DFT results

formula  symmetry  system  functional  remark  highest zone-center phonon frequency [cm-1]
MnGaGe  P4/nmm  +2.25% shear strain between [110] and [001]  PBEsol  without LO-TO splitting  278
NbIrZn  #187  -  HISS  without LO-TO splitting  264